cubic BaPtAl(110) slab (P213, no. 198)
functional: r2SCAN meta-GGA
work function φ: 2.2 eV

trigonal Pt3Au2(0001) slab (P-3m1, no. 164)
functional: r2SCAN meta-GGA
work function φ: 5.3 eV

Ir2Be (I4/mcm), (211) surface
functional: DFT (PBE)
work function φ: 5.2 eV

hexagonal LaCuPb(10-12) slab (P63/mmc, no. 194)
functional: r2SCAN+rVV10
work function φ: 3.2 eV

orthorhombic titanium diphosphide(010) slab (Cmc21, no. 36)
functional: r2SCAN meta-GGA
work function φ: 5.2 eV

trigonal BaSn2(01-11) slab (P-3m1, no. 164)
functional: DFT (PBE)
work function φ: 3.6 eV

tetragonal Nb4N5(100) slab (I4/m, no. 87)
functional: r2SCAN meta-GGA
work function φ: 3.7 eV

CeRh3 (Pm-3m), (111) surface
functional: DFT (PBE)
work function φ: 3.8 eV

hexagonal CsZr2Te3(0001) slab (P-6m2, no. 187)
functional: r2SCAN meta-GGA
work function φ: 1.8 eV

tetragonal TaW(110) slab (P4/nmm, no. 129)
functional: DFT (PBE)
work function φ: 4.7 eV

orthorhombic Pt3P2(010) slab (Pccn, no. 56)
functional: r2SCAN meta-GGA
work function φ: 5.2 eV

tetragonal ScVGe(001) slab (I4/mmm, no. 139)
functional: r2SCAN meta-GGA
work function φ: 2.9 eV

orthorhombic Ba3PdO(101) slab (Pnma, no. 62)
functional: r2SCAN+rVV10
work function φ: 2.5 eV

tetragonal PdPb2(332) slab (I4/mcm, no. 140)
functional: r2SCAN+rVV10
work function φ: 4.2 eV

cubic PtCu(100) slab (Pm-3m, no. 221)
functional: r2SCAN meta-GGA
work function φ: 5.0 eV

trigonal Ca2IrBe(11-20) slab (P-3m1, no. 164)
functional: r2SCAN meta-GGA
work function φ: 3.1 eV

BaMgPt (P4/nmm), (001) surface
functional: r2SCAN+rVV10
work function φ: 2.4 eV

tetragonal BaSc3Sb2(001) slab (P4/nmm, no. 129)
functional: DFT (PBE)
work function φ: 2.2 eV

La5Pb3Se (P63/mcm), (10-10) surface
functional: DFT (PBE)
work function φ: 3.8 eV

cubic LiPaRh2(110) slab (Fm-3m, no. 225)
functional: r2SCAN meta-GGA
work function φ: 3.5 eV

orthorhombic BaThPt2(001) slab (Pmmn, no. 59)
functional: r2SCAN+rVV10
work function φ: 2.2 eV

α-tungsten monoboride(112) slab
functional: r2SCAN meta-GGA
work function φ: 4.8 eV

rock-salt LuSe (Fm-3m), (100) surface
functional: DFT (PBE)
work function φ: 3.0 eV

L10 AgAu(201) slab
functional: r2SCAN meta-GGA
work function φ: 4.6 eV